First-principles data

Na2Li2Si3O8 (space group I-4) was studied in DD-r²SCANH, where its excess of the least direct gap over the band gap by DD-r2SCANH equals 0.00 eV.
Within DD-r²SCANH with spin-orbit coupling, monoclinic La2CeO5 (space group C2/c, monoclinic) is found to have a computed band gap of 4.7 eV.
tetragonal K4NiO4 (space group I-4, tetragonal) was studied in DFT-HSE06, where its formation energy equals -1.1 eV/atom.
monoclinic Cr3Hf4S8 (space group C2/m, monoclinic) was studied in DFT-r2SCAN, where its computed band gap equals 0.0 eV.
tetragonal BaSrRu4As4 (space group P4/mmm, tetragonal) was studied in DFT-r2SCAN, where its formation energy equals -0.8 eV/atom.
Within DFT-r2SCAN, orthorhombic LiLu3Mg2Ga3 (space group Amm2, orthorhombic) is found to have a density of 7.05 g/cm³, an energy above competing phases of -3 meV/atom, a cohesive energy of 3.44 eV/atom and a states at Fermi level of 0.46 per eV per atom.
Within DFT-r2SCAN, Sb2O3 (space group Pnma) is found to have a net magnetic moment of 0.0 μB/atom.
Within DFT-r2SCAN, rhombohedral K2BaW2O8 (space group R-3m, rhombohedral) is found to have a formation energy of -2.6 eV/atom.
triclinic W3TeI4 (space group P-1, triclinic) was studied in r²SCAN+D4, where its volume equals 31 Å³/atom.
hexagonal K2Mn3V2O8(CO3) (space group P63/m, hexagonal) was studied in r²SCAN+U, where its formation energy equals -2.2 eV/atom.
monoclinic RbTlBr3 (space group P21/c, monoclinic) was studied in DFT-HSE06, where its computed band gap equals 1.4 eV.
trigonal Mg2ZnP2 (space group P3m1, trigonal) was studied in evGW0 from PBE, where its least direct gap by evGW0 equals 2.15 eV.